First-principles data

formula, space group, system, theory, remark, result
amorphous SiO2 with 4.1 OH per nm², -, "band of the torsion of OH bonded to Si (one mode per cell) at the reacting site after the step O-H* + O-Hf(C5H5)(NMe2)2* → (O)2Hf(C5H5)(NMe2)* + HNMe2 (earlier: HfCp(NMe2)3 binds at O-H and loses NMe2 as HNMe2), 1.5 nm² cell", DFT-PBEsol, "not checked against measurements; one small patch, and a learned potential made the glass; the product may have lower forms; rough, from few k-points", IR band intensity per simulation cell (sum over both field directions parallel to the surface) 31 km/mol
cyclo[CCCHCHCH] adsorbed on Al-terminated γ-TiAl(110), -, -, rev-vdW-DF2, -, sum of net atomic Bader charges over the adsorbate -2.31 e; ΔΦ (after minus before adsorption) at one adsorbate per 1.37 nm² -0.36 eV; wavenumber of the stiffest harmonic adsorbate mode 3128 cm⁻¹
OH-passivated 4H-SiC(0001) (one Si–OH bond per topmost Si), -, "reaction Mo(CO)6 → Mo(CO)5* + CO, 0.98 nm² periodic slab model", r²SCAN+rVV10, on the hexagonally stacked one of this polytype's two terraces, Bader net atomic charge of the reacting O at the saddle point -1.46 e; Bader net atomic charge of the reacting Mo at the saddle point 1.39 e; Bader net atomic charge of the reacting C at the saddle point 1.17 e
"Mg/Zr co-substituted GaN in the layered hexagonal phase, kept flat, with cation-site fractions of 16.7% and 16.7%, respectively", -, "unstressed, disorder represented by a single Ga32Mg8Zr8N48 quasirandom cell", HSE06 on r²SCAN+rVV10 geometries, not checked against measurements, "highest occupied level relative to that of the wurtzite phase, aligned at the anions 0.45 eV; E_CBM − E_CBM(wurtzite), aligned at the anions -0.09 eV"
isolated neutral N–Te atom pair, -, "ΔE = E_pair − ΣE_atom, lowest electronic state identified", scalar-relativistic PBE0, not checked against measurements, pair potential V(r) at r = 1.6 Å -1.233 eV; pair potential V(r) at r = 1.8 Å -2.718 eV
Rh vacancy on Si-terminated B20 RhSi(110), -, "without reconstruction, thermodynamically most stable termination", PBEsol + transition-state theory with r²SCAN vibrations, the same calculation in r2SCAN missed its lab check on pure metals' adatoms; a lower path may exist, "log10 of the single-defect diffusivity in the [001] direction in cm² s⁻¹ at 300 °C -22.0; log10 of the surface mass-transport diffusivity δD (cm³/s) at 100 °C along [001], stoichiometric crystal -52.0; log10 of the surface mass-transport diffusivity δD (cm³/s) at 300 °C along [001], stoichiometric crystal -37.1; log10 of the surface mass-transport diffusivity δD (cm³/s) at 400 °C along [001], stoichiometric crystal -33.0"
gas-phase reaction P(NEtMe)3 → P(NHMe)(NEtMe)2 + C2H4, -, -, transition-state theory on ωB97M(2)//PBE0-D3(BJ), not checked against measurements, log10(k∞/s⁻¹) at 200 °C -17.5; log10(k∞/s⁻¹) at 300 °C -12.2; log10(k∞/s⁻¹) at 400 °C -8.4
the gas-phase dissociation (CF3)2CHOH⁻ (rearranged) → CF3CH(O)CF3⁻ + H, -, parent molecule: hexafluoroisopropanol, ωB97M-V//ωB97X-D3(BJ), not checked against measurements, energy change on dissociation at 0 K 1.46 eV
Si2N2O in the amorphous state, -, "one H2O molecule, at one cell's limiting aperture, a ring window of 7 Si, 5 N and 2 O atoms, centered 1.79 Å from the closest atom of the undeformed glass, nearest contact H–O 1.42 Å", rev-vdW-DF2 on r²SCAN+rVV10 geometries, "not checked against measurements; a learned potential made the glass; for the intact gas, which may also react with the glass", "permeation activation energy EP (maximum along the most favorable pathway through the glass, measured from the free gas) 2.70 eV; bottleneck energy of the easiest diffusion path through the glass, relative to the most stable site 3.30 eV"
the first intermediate in the aqueous cleavage of the Si-Si bond of Si(SiH3)F2-SiH3 (a cluster model of silicon) by F⁻, -, "3 further explicit waters, etchant at 1 mol/L, associative path; at this point: adduct", ωB97M-V/SMD//B3LYP-D4, -, WBI of the Si–Si bond to the leaving group 0.92; partial charge on the central Si from IAO population analysis 1.21 e; q_IAO(leaving Si) 0.30 e
gas-phase dissociation AgCl(PMe3) → AgCl + PMe3, -, -, r²SCAN-D4//ωB97X-D3(BJ), not checked against measurements, bond dissociation energy D_0 2.06 eV
bare TiN(100) versus amorphous SiO2 with 4.1 OH per nm², -, "initial uptake of WCl5 after the inhibitor (dimethylamino)trimethylsilane (100 Pa; a layer with a one-molecule gap in each cell wherever it stays), precursor at 10 Pa", transition-state theory on optB88-vdW//r²SCAN+rVV10 (no better than guessing on published processes), "r2SCAN+rVV10 missed its lab check on sticking probabilities; first steps on ideal surfaces, not a film's selectivity; one patch of a glass that a learned potential made; the slab has a lower form; this approach missed its lab check on selectivity", log10 of the uptake rate on TiN(100) over that on SiO2 at 250 °C 3.0
"antipolar orthorhombic (Pbca) HfO2 with Al on 12.5% of the cation sites and compensating vacancies on 3.12% of the O sites, with the dopants filling adjacent cation planes in turn, normal to the polar phase's a axis", -, Hf28Al4O62 cell at its equilibrium lattice parameters, DFT (r2SCAN), not checked against measurements, calculated bandgap energy (counting any defect levels) 4.5 eV
a-InGaZnO (In:Ga:Zn = 1:3:2), -, "Zn atom (bonded to 5 O; 3.66 Å from the defect) at an O vacancy (charge 0; the missing O was bonded to 3 Ga; nearest metals Ga at 1.4 Å, Ga at 1.6 Å, Ga at 3.3 Å, Zn at 3.3 Å and Zn at 3.3 Å)", HSE06 on r²SCAN geometries, such values missed their lab check; a learned potential made the glass, ⁶⁷Zn quadrupole coupling constant (C_Q) 14.3 MHz
surface obtained by adsorbing 0.9 HF per nm² on the bare (101) face of anatase TiO2, -, in-plane supercell area: 1.16 nm2, HSE06//r²SCAN+rVV10, -, VBM position of the slab on the absolute vacuum scale -8.59 eV; slab EC relative to the vacuum level -4.70 eV
NH2 adsorbed on Si-terminated IrSi(011) (axes b < a < c), -, -, RPBE//rev-vdW-DF2, the same calculation in rev-vdW-DF2 missed its lab check, formation energy w.r.t. NH3(g) + H2(g) -0.58 eV
reaction EtCpH* → (EtCp)* + H* on Ni/Si-terminated NiSi(111), -, EtCpH: 1-ethylcyclopentadiene, rev-vdW-DF2, -, "breaking C-H bond distance at the TS 1.52 Å; rigid-slab imaginary frequency at the first-order saddle point, given as a positive number 536 cm⁻¹; q_ads(TS), net Bader charge -1.54 e; ZPE correction to Ea,fwd -0.18 eV"
monoclinic hafnia, P2_1/c, "nearest-neighbor Nb(Hf)–C(O) pair, charge +3, at a 3-fold site of O, C1 symmetry, local vibrational mode: the only one", HSE06 at r²SCAN's lattice, "its lab check passed, but had no case like this; the structure may be metastable in r2SCAN", harm. freq. 967 cm⁻¹
the gas-phase dissociative ionization e⁻ + RhMeCl2 → RhCl2 + CH3⁺ + 2 e⁻, -, -, PBE0-D3(BJ)//ωB97X-D3(BJ), not checked against measurements; a ground state's spin is unsure, minimum energy thermochemically required for the reaction at 0 K 11.93 eV
splitting of chemisorbed Nb(CH3)2Cl into adsorbed Nb(CH3)2 and a chlorine adatom on Si-terminated NbSi2(10-12), -, -, optB88-vdW//rev-vdW-DF2, the same calculation in rev-vdW-DF2 missed its lab check; the surface itself rearranges, barrier height from the adsorbed reactant to the transition state 0.70 eV
bare Cu(111) surface, -, "inhibitor layer of phenylphosphonic acid (bound by PhPO3H2 → PC6H6O3* + ½ H2), 1.48 nm² periodic slab model", optB88-vdW//r²SCAN+rVV10, r2SCAN+rVV10 missed its lab check on layers' densities and losses, reaction energy per molecule for raising the grafting density from 0 to 0.7 nm⁻² -1.37 eV; reaction energy per molecule for raising the grafting density from 0.7 to 1.3 nm⁻² -1.61 eV; reaction energy per molecule for raising the grafting density from 1.3 to 2 nm⁻² -1.88 eV; reaction energy per molecule for raising the grafting density from 2 to 2.7 nm⁻² -1.81 eV; reaction energy per molecule for raising the grafting density from 2.7 to 3.4 nm⁻² -1.87 eV; reaction energy per molecule for raising the grafting density from 3.4 to 4 nm⁻² -1.81 eV
C2H4 adsorbed on N/Ti-terminated TiN(100), -, -, detailed balance with unit sticking on optB88-vdW//rev-vdW-DF2, the same calculation in rev-vdW-DF2 missed its lab check on binding energies, common logarithm of the desorption rate coefficient k_des in s⁻¹ at 200 °C 10.6; common logarithm of the desorption rate coefficient k_des in s⁻¹ at 300 °C 11.4; common logarithm of the desorption rate coefficient k_des in s⁻¹ at 400 °C 11.8
InGaZnO4 in the amorphous state, -, "O atom (bonded to 1 In, 2 Ga and 1 Zn at 1.83 to 2.15 Å), quenched structure 2, no defects", LAK on r²SCAN geometries, such values missed their lab check; a learned potential made the glass, ¹⁷O quadrupole coupling C_Q (eQV_zz/h) -2.57 MHz
an isolated pair of neutral Ni and Ru atoms, -, "lowest electronic state found, relative to the separate atoms", scalar-relativistic Hartree-Fock, not checked against measurements, pair potential V(r) at r = 1.3 Å 31.11 eV; pair potential V(r) at r = 1.4 Å 21.57 eV; pair potential V(r) at r = 1.5 Å 15.15 eV; pair potential V(r) at r = 1.6 Å 10.51 eV; pair potential V(r) at r = 1.8 Å 5.109 eV; pair potential V(r) at r = 2 Å 2.427 eV